cubic Y2O3 (Ia-3), Pd migration by the interstitial mechanism, path: the lowest for long-range travel, charge +2
functional: DFT-PBEsol
remark: a change of spin could lower the barrier; not checked against measurements
migration barrier: 1.76 eV
pressure derivative of the migration barrier, dE_m/dP: 3.2 Å3

diffusion of the pair of substitutional Si and a vacancy on Ta sites along the (11-22) twin boundary in WC-type TaN
functional: RPBE
remark: not checked against measurements
energy barrier to migration along [1-100]: 2.69 eV
energy barrier to migration along [11-2-3]: 2.48 eV

diffusion of the pair of substitutional Ge and a vacancy on Al sites in bulk Al3Sc
functional: DFT-PBEsol
remark: the same calculation in r2SCAN missed its lab check
migration energy: 1.15 eV

WC (P-6m2), zinc diffusion by exchange with a vacancy, substitutional on the C site, paired with V_C
functional: RPBE on r²SCAN geometries
remark: not checked against measurements; activation energies built on it missed their lab check
E_m in the (001) plane: 2.78 eV
upper bound on the 3D migration barrier: 5.42 eV
E_saddle,max (solute hops) − E_min (solute–vacancy pair): 1.10 eV

NbC (Fm-3m), iridium diffusion by exchange with a vacancy, substitutional on the Nb site, paired with V_Nb
functional: DFT-r2SCAN
remark: not checked against measurements; activation energies built on it missed their lab check
E_m (3D): 4.34 eV
E_saddle,max (solute hops) − E_min (solute–vacancy pair): 2.27 eV

RhAl (Pm-3m), calcium diffusion by exchange with a vacancy, substitutional on the Rh site, paired with V_Rh
functional: optB86b-vdW on r²SCAN geometries
remark: not checked against measurements; an upper bound; activation energies built on it missed their lab check
E_m (3D): 3.42 eV
E_saddle,max (solute hops) − E_min (solute–vacancy pair): 1.88 eV

Hf (P63/mmc), Nb migration by the vacancy mechanism, on Hf's site, paired with a vacancy of Hf
functional: PBEsol on r²SCAN geometries
remark: not checked against measurements
E_m in the (001) plane: 0.74 eV
upper bound on the 3D migration barrier: 0.81 eV
E_saddle,max (solute hops) − E_min (solute–vacancy pair): 0.74 eV
vacancy–solute binding energy, positive for attraction: 0.09 eV

NbB2 (P6/mmm), iron interstitial migration
functional: DFT-r2SCAN
remark: not checked against measurements; the ideal crystal is unstable in this method
E_m in the (001) plane: 2.03 eV
E_m (3D): 2.63 eV
solution energy at the highest saddle point, relative to bulk Fe: 7.41 eV
E_int − E_min, with E_int for the true interstitial and E_min for the lowest-energy form, on a host site: 1.76 eV
migration barrier for purely interstitial diffusion, without occupying a host lattice site: 0.27 eV

diffusion of the pair of substitutional Ti and a vacancy on Si sites along the (114)[1-10] symmetric tilt grain boundary in C11b WSi2
functional: DFT-PBEsol
remark: not checked against measurements
energy barrier to migration along [1-10]: 2.13 eV
energy barrier to migration along [22-1]: 4.26 eV
lowest activation energy for migration along the boundary minus that in the bulk: 0.89 eV
migration barrier in the easiest direction minus the bulk's, plus the segregation energy: -1.94 eV

TiAl3 (I4/mmm), iridium diffusion by exchange with a vacancy, starting from Ir_Al + V_Al, lowest-energy pair with Ir moved to the Ti site
functional: optB86b-vdW on r²SCAN geometries
remark: not checked against measurements; activation energies built on it missed their lab check
E_m in the (001) plane: 1.34 eV
upper bound on the 3D migration barrier: 1.90 eV
E_saddle,max (solute hops) − E_min (solute–vacancy pair): 1.34 eV

HfC (Fm-3m), Mo migration by the vacancy mechanism, on Hf's site, paired with a vacancy of Hf
functional: optB86b-vdW on r²SCAN geometries
remark: not checked against measurements; a lower path may be missing; activation energies built on it missed their lab check
E_m (3D): 5.71 eV
E_saddle,max (solute hops) − E_min (solute–vacancy pair): 5.71 eV

diffusion of the pair of substitutional Sn and a vacancy on Al sites along the (112)[1-10] symmetric tilt grain boundary in θ-CuAl2
functional: RPBE
remark: not checked against measurements; a lower path may exist
energy barrier to migration along [1-10]: 1.29 eV
energy barrier to migration along [11-1]: 1.29 eV
lowest activation energy for migration along the boundary minus that in the bulk: 0.56 eV
migration barrier in the easiest direction minus the bulk's, plus the segregation energy: -0.50 eV

zinc-blende GaP (F-43m), Cl migration by the interstitial mechanism, path: the lowest for long-range travel, charge -1
functional: DFT-PBEsol
remark: not checked against measurements
migration barrier: 0.61 eV

MoN (Pnma), yttrium diffusion by exchange with a vacancy, on the Mo site, paired with a V_Mo, axes b < c < a
functional: optB86b-vdW on r²SCAN geometries
remark: not checked against measurements; the perfect host can distort, which makes this less sure; a structure wasn't relaxed in its final electronic state; activation energies built on it missed their lab check
activation energy for migration in the [010] direction: 3.39 eV
upper bound on the migration barrier within the (100) plane: 3.59 eV
upper bound on the 3D migration barrier: 3.73 eV
E_saddle,max (solute hops) − E_min (solute–vacancy pair): 0.97 eV

theta-Al2O3 (C2/m), Ca migration by the vacancy mechanism, path: the lowest for long-range travel along one line, on Al's site, paired with a vacancy of Al, charge -4
functional: DFT-r2SCAN
remark: depends on the cell's size; not checked against measurements
migration barrier: 3.01 eV

C-type Sc2O3, zirconium interstitial migration, path: the lowest for long-range travel, charge +4
functional: DFT-PBEsol
remark: not checked against measurements
migration barrier: 2.53 eV
pressure derivative of the migration barrier, dE_m/dP: 8.1 Å3
lowest slope of migration energy vs. tensile biaxial strain in the (001) plane among hop orientations: -183 meV/%
biaxial strain sensitivity of the activation energy for migration, (001) plane, tension positive, signed maximum over orientations: -49 meV/%
(∂E_m/∂ε)_min over orientations, uniaxial stress along [110], tension positive: -84 meV/%
highest change in migration barrier per unit tensile strain over all orientations, uniaxial stress along [110]: 3 meV/%

MoP (P-6m2), platinum diffusion by exchange with a vacancy, substitutional on the P site, paired with V_P
functional: optB86b-vdW on r²SCAN geometries
remark: not checked against measurements; activation energies built on it missed their lab check
E_m in the (001) plane: 1.71 eV
upper bound on the 3D migration barrier: 3.70 eV
E_saddle,max (solute hops) − E_min (solute–vacancy pair): 1.43 eV

RuTi (Pm-3m), Na migration by the vacancy mechanism, on Ru's site, paired with a vacancy of Ru
functional: DFT-r2SCAN
remark: not checked against measurements; an upper bound; activation energies built on it missed their lab check
E_m (3D): 4.10 eV
E_saddle,max (solute hops) − E_min (solute–vacancy pair): 1.61 eV

Mo3Al (Pm-3n), Pd migration by the vacancy mechanism, on Mo's site, paired with a vacancy of Mo
functional: DFT-r2SCAN
remark: not checked against measurements; an upper bound; activation energies built on it missed their lab check
activation energy for migration in the [010] direction: 3.46 eV
upper bound on the 3D migration barrier: 3.85 eV
E_saddle,max (solute hops) − E_min (solute–vacancy pair): 2.53 eV

diffusion of the pair of substitutional Al and a vacancy on Ti sites along the Σ5 (210)[001] symmetric tilt grain boundary in rock-salt TiN
functional: RPBE
remark: not checked against measurements
energy barrier to migration along [001]: 3.36 eV
energy barrier to migration along [1-20]: 3.36 eV
lowest activation energy for migration along the boundary minus that in the bulk: -0.12 eV
migration barrier in the easiest direction minus the bulk's, plus the segregation energy: -0.70 eV

TaB2 (P6/mmm), rhenium interstitial migration
functional: optB86b-vdW on r²SCAN geometries
remark: not checked against measurements
E_m in the (001) plane: 3.18 eV
upper bound on the 3D migration barrier: 4.20 eV
solution energy at the highest saddle point, relative to bulk Re: 11.39 eV
E_int − E_min, with E_int for the true interstitial and E_min for the lowest-energy form, on a host site: 2.33 eV
migration barrier for purely interstitial diffusion, without occupying a host lattice site: 1.44 eV

diffusion of the pair of substitutional Ru and a vacancy on Ti sites in bulk C54 TiSi2
functional: DFT-PBEsol
remark: not checked against measurements
migration energy: 4.21 eV

diffusion of the pair of substitutional Ag and a vacancy on Ru sites along the Σ5 (310)[001] symmetric tilt grain boundary in CsCl-type RuAl
functional: DFT-r2SCAN
remark: not checked against measurements; a path might leave an antisite behind
energy barrier to migration along [1-30]: 4.25 eV
lowest activation energy for migration along the boundary minus that in the bulk: 0.19 eV
migration barrier in the easiest direction minus the bulk's, plus the segregation energy: -0.83 eV

diffusion of the Ni self-interstitial in bulk Pnma NiSi
functional: DFT-r2SCAN
remark: this method missed its lab check; a path might leave an antisite behind
migration energy: 2.06 eV

IrAl (Pm-3m), hafnium diffusion by exchange with a vacancy, substitutional on the Al site, paired with V_Al
functional: PBEsol on r²SCAN geometries
remark: not checked against measurements; activation energies built on it missed their lab check
E_m (3D): 3.48 eV
E_saddle,max (solute hops) − E_min (solute–vacancy pair): 3.48 eV

diffusion of the Al self-interstitial along the coincidence interface of RuAl(110) with N-terminated TiN(111), lattices matched 13:21 by surface cells, in-plane rotation 11.3°, TiN lattice strained to fit by 1.7% and -1.2%
functional: DFT-r2SCAN
remark: this method missed its lab check; an idealized interface
energy barrier to migration along [001]: 1.84 eV
energy barrier to migration along [1-10]: 1.84 eV

PtAl2 (Fm-3m), tin diffusion by exchange with a vacancy, substitutional on the Al site, paired with V_Al
functional: RPBE on r²SCAN geometries
remark: not checked against measurements; activation energies built on it missed their lab check
E_m (3D): 0.95 eV
E_saddle,max (solute hops) − E_min (solute–vacancy pair): 0.95 eV

IrSi (Pnma), gallium interstitial migration, lattice constants ordered as b < a < c
functional: optB86b-vdW on r²SCAN geometries
remark: not checked against measurements
activation energy for migration in the [010] direction: 0.47 eV
E_m in the (100) plane: 1.07 eV
E_m (3D): 1.38 eV
solution energy at the highest saddle point, relative to bulk Ga: 2.43 eV
E_int − E_min, with E_int for the true interstitial and E_min for the lowest-energy form, on a host site: 0.35 eV
migration barrier for purely interstitial diffusion, without occupying a host lattice site: 1.30 eV

TiSi (Pnma), tungsten interstitial migration, cell edges ordered b < c < a
functional: DFT-r2SCAN
remark: not checked against measurements; a lower path may be missing
activation energy for migration in the [010] direction: 1.20 eV
E_m (3D): 1.62 eV
solution energy at the highest saddle point, relative to bulk W: 7.12 eV
migration barrier for purely interstitial diffusion, without occupying a host lattice site: 0.40 eV

ZrB2 (P6/mmm), Fe migration by the interstitial mechanism
functional: DFT-r2SCAN
remark: not checked against measurements
E_m in the (001) plane: 1.46 eV
E_m (3D): 1.72 eV
E_int − E_min, with E_int for the true interstitial and E_min for the lowest-energy form, on a host site: 0.74 eV
migration barrier for purely interstitial diffusion, without occupying a host lattice site: 0.72 eV

diffusion of the pair of substitutional Cl and a vacancy on Al sites along the coincidence interface of Al3Sc(111) with N-terminated WC-type TaN(0001), lattices matched 1:4 by surface cells, in-plane rotation 0°, TaN lattice strained to fit by -1.6% and -1.6%
functional: DFT-r2SCAN
remark: this method missed its lab check; an idealized interface; a lower path may exist
energy barrier to migration along [10-1]: 1.66 eV
energy barrier to migration along [-12-1]: 1.66 eV
lowest activation energy for migration along the boundary minus that in the bulk: 0.06 eV
migration barrier in the easiest direction minus the bulk's, plus the segregation energy: -1.16 eV

TaC (Fm-3m), antimony diffusion by exchange with a vacancy, substitutional on the Ta site, paired with V_Ta
functional: DFT-r2SCAN
remark: not checked against measurements; activation energies built on it missed their lab check
E_m (3D): 5.16 eV
E_saddle,max (solute hops) − E_min (solute–vacancy pair): 2.57 eV